DFT results

At the r2SCAN level, an O atom (bonded to 2 In, 1 Ga and 1 Zn at 1.98 to 2.16 Å) in amorphous InGaZnO4 quenched at 3 K/ps (pristine, quenched model 1) (remark: such values missed their lab check; a learned potential made the glass) shows a NQCC C_Q for ¹⁷O of 1.27 MHz and an asymmetry parameter η of the electric field gradient tensor of 0.75.

At the HSE06 on r2SCAN geometries level, an O atom (bonded to 2 In and 2 Zn; 3.25 Å from the defect) at an O vacancy (charge +2; the missing O was bonded to 1 Ga and 3 Zn; nearest metals Ga at 1.8 Å, Zn at 2.0 Å, Zn at 2.2 Å, Zn at 2.7 Å and In at 3.6 Å) in amorphous In-Ga-Zn oxide (In:Ga:Zn = 2:1:2) (remark: such values missed their lab check; a learned potential made the glass) shows a NQCC C_Q for ¹⁷O of -2.33 MHz.

At the r2SCAN level, an O atom (bonded to 1 In and 2 Ga; 3.51 Å from the defect) at an O vacancy (charge +2; the missing O was bonded to 3 Ga; nearest metals Ga at 1.7 Å, Ga at 2.1 Å, Ga at 2.2 Å, Ga at 2.4 Å and Ga at 3.2 Å) in amorphous In-Ga oxide (In:Ga = 1:5) (remark: such values missed their lab check; a learned potential made the glass) shows a NQCC C_Q for ¹⁷O of 5.50 MHz and an asymmetry parameter η of the electric field gradient tensor of 0.15.

At the r2SCAN level, an O atom (bonded to 3 In and 1 Zn; 3.36 Å from the defect) at interstitial H (charge -1; as a hydroxyl; nearest metals In at 2.2 Å, Zn at 2.4 Å, Zn at 2.5 Å, In at 2.5 Å and In at 2.9 Å) in In-Ga-Zn oxide (amorphous, 5:1:6 metal atomic ratio) (remark: such values missed their lab check; a learned potential made the glass; metals trap two of the electrons, and in HSE06 such forms are almost never as stable as charge +1; includes a lasting rearrangement of the glass) shows a NQCC C_Q for ¹⁷O of -1.49 MHz and an asymmetry parameter η of the electric field gradient tensor of 0.68.

At the HSE06 on r2SCAN geometries level, an O atom (bonded to 4 Zn; 3.07 Å from the defect) at an O vacancy holding one H (charge +1; as H on metal; the missing O was bonded to 1 Ga and 3 Zn; nearest metals Zn at 1.5 Å, Zn at 2.1 Å, Zn at 2.1 Å, Ga at 2.4 Å and Zn at 3.4 Å) in a-Ga-Zn-O (cation ratio Ga:Zn = 1:5) (remark: such values missed their lab check; a learned potential made the glass) shows a NQCC C_Q for ¹⁷O of 2.25 MHz.

At the LAK on r2SCAN geometries level, an O atom (bonded to 1 In and 2 Zn; to 2 In and 2 Zn without the defect; 3.87 Å from the defect) at interstitial H (charge +1; as a hydroxyl; nearest metals Zn at 2.4 Å, Zn at 2.6 Å, Zn at 2.6 Å, In at 2.7 Å and In at 2.8 Å) in a-In-Zn-O (cation ratio In:Zn = 1:2) (remark: such values missed their lab check; a learned potential made the glass) shows a NQCC C_Q for ¹⁷O of 2.03 MHz.

At the LAK on r2SCAN geometries level, an O atom (bonded to 1 In and 3 Zn; 2.49 Å from the defect) at an O vacancy (charge +2; the missing O was bonded to 1 In and 3 Zn; nearest metals Zn at 2.0 Å, Zn at 2.0 Å, Zn at 2.3 Å, In at 2.7 Å and In at 3.3 Å) in a-In-Zn-O (cation ratio In:Zn = 2:1) (remark: such values missed their lab check; a learned potential made the glass) shows a NQCC C_Q for ¹⁷O of 2.42 MHz.

According to LAK on r2SCAN geometries, an O atom (bonded to 4 Zn; 3.73 Å from the defect) at interstitial H (charge +1; as a hydroxyl; nearest metals Ga at 2.4 Å, Zn at 2.5 Å, Zn at 2.5 Å, Zn at 2.6 Å and Zn at 2.8 Å) in a-Ga-Zn-O (cation ratio Ga:Zn = 1:2) (remark: such values missed their lab check; a learned potential made the glass; includes a lasting rearrangement of the glass; the sign means little, as η is near 1) has a NQCC C_Q for ¹⁷O of -2.68 MHz.

At the LAK on r2SCAN geometries level, an O atom (bonded to 3 In and 1 Ga at 1.87 to 2.30 Å) in amorphous In-Ga oxide (In:Ga = 3:1) (defect-free, quenched sample 3) (remark: such values missed their lab check; a learned potential made the glass) shows a NQCC C_Q for ¹⁷O of -2.30 MHz.

At the r2SCAN level, an O atom (bonded to 2 In and 1 Ga at 1.80 to 2.15 Å) in In-Ga-Zn oxide (amorphous, 1:2:1 metal atomic ratio) (pristine, quenched model 1) (remark: such values missed their lab check; a learned potential made the glass) shows a NQCC C_Q for ¹⁷O of 5.56 MHz and an asymmetry parameter η of the electric field gradient tensor of 0.87.

According to r2SCAN, an O atom (bonded to 3 In; 2.86 Å from the defect) at interstitial H (charge -1; as a hydroxyl; nearest metals In at 2.6 Å, In at 2.6 Å, In at 2.8 Å, In at 2.9 Å and In at 3.0 Å) in amorphous In2O3 (remark: such values missed their lab check; a learned potential made the glass; it may ionize in a larger cell; metals trap two of the electrons, and in HSE06 such forms are almost never as stable as charge +1; includes a lasting rearrangement of the glass) has a NQCC C_Q for ¹⁷O of 5.80 MHz and an asymmetry parameter η of the electric field gradient tensor of 0.51.

At the r2SCAN level, an O atom (bonded to 2 In and 2 Zn; 3.11 Å from the defect) at an O vacancy (charge +2; the missing O was bonded to 1 In, 1 Ga and 2 Zn; nearest metals In at 2.3 Å, Zn at 2.4 Å, Zn at 2.5 Å, Ga at 3.1 Å and Zn at 3.2 Å) in In-Ga-Zn oxide (amorphous, 4:1:1 metal atomic ratio) (remark: such values missed their lab check; a learned potential made the glass; includes a lasting rearrangement of the glass) shows a NQCC C_Q for ¹⁷O of -1.77 MHz and an asymmetry parameter η of the electric field gradient tensor of 0.52.